Ti4NbN4 (space group I4/m), neutral Nb vacancy, 36-atom cell by r²SCAN -> density of states within about 0.4 eV of the Fermi level 0.389 states/eV per atom
V5S8 (space group C2/m), Mo substituting for vanadium (site 2 of 3), sublattice concentration 1/10 by vdW-DF2 -> density of states within about 0.4 eV of the Fermi level 0.638 states/eV per atom, spin polarisation near the Fermi level 25.42 %, largest spin moment on one atom 1.612 μB
WPt4Cu3 (space group C2/m), neutral vacancy on the Pt sublattice, periodic cell with 32 atoms by GGA-PBEsol (remark: doubtful: it relaxed to a cell whose proportions differ from the given one's by over 8%) -> density of states within about 0.4 eV of the Fermi level 0.609 states/eV per atom
Pt2PdSi4 (space group R-3m) by optB86b-vdW -> density of states within about 0.4 eV of the Fermi level 0.322 states/eV per atom
Mg6CrMnO8 (space group P4/mmm), neutral O interstitial, periodic cell with 32 atoms by PBEsol+U -> density of states within about 0.4 eV of the Fermi level 0.035 states/eV per atom, spin polarisation near the Fermi level 100 %, net spin moment of the cell 16 μB, largest spin moment on one atom 4.532 μB
SrNiO3 (space group Pm-3m) by r2SCAN+rVV10 (remark: doubtful) -> density of states within about 0.4 eV of the Fermi level 0.724 states/eV per atom, largest spin moment on one atom 0.713 μB
WReTe4 (space group P-1) by OFR2 -> density of states within about 0.4 eV of the Fermi level 0.339 states/eV per atom
BaAl4 (space group I4/mmm) by r²SCAN -> density of states within about 0.4 eV of the Fermi level 0.261 states/eV per atom
Ag2InSe2S (space group Cc), Sn substituting for In, sublattice concentration 1/6 by N12 -> density of states within about 0.4 eV of the Fermi level 0.511 states/eV per atom
Sc4ZrCu5 (space group P4/mmm), neutral vacancy on the Zr sublattice, periodic cell with 40 atoms by r²SCAN -> density of states within about 0.4 eV of the Fermi level 0.789 states/eV per atom
CaPd4Al6 (space group P-6m2), neutral Pd interstitial, 33-atom cell by r2SCAN+rVV10 -> density of states within about 0.4 eV of the Fermi level 0.308 states/eV per atom
Mo4C3 (space group R3m), neutral vacancy on the Mo sublattice (site 1 of 4), periodic cell with 28 atoms by r²SCAN -> density of states within about 0.4 eV of the Fermi level 0.535 states/eV per atom
Au2AgAl (space group P4/mmm), neutral Ag antisite on the Au site, periodic cell with 32 atoms by r²SCAN -> density of states within about 0.4 eV of the Fermi level 0.273 states/eV per atom
NbW3Se5Te3 (space group P3m1) by HSE -> density of states within about 0.4 eV of the Fermi level 0.208 states/eV per atom
Ta3Mn (space group Pm-3n), Nb substituting for Ta, sublattice concentration 1/24 by HSE -> density of states within about 0.4 eV of the Fermi level 0.793 states/eV per atom
CaAu2Zn2Ga2 (space group R-3m), Ag substituting for Zn, sublattice concentration 1/8 by r²SCAN -> density of states within about 0.4 eV of the Fermi level 0.340 states/eV per atom